Simulation summary

When Sc on Ga's site next to a vacancy of N in wurtzite GaN [P63mc] (charge -1, spin 1, about Cs symmetry, nucleus: Ga with 4 N at 1.94 to 1.95 Å, 5.08 Å from the atom with the most spin) is calculated with r2SCAN on HSE06 geometries (remark: the ground state is unsure; the sign means little, as η is near 1), the e²qQ/h for ⁶⁹Ga is -1.80 MHz.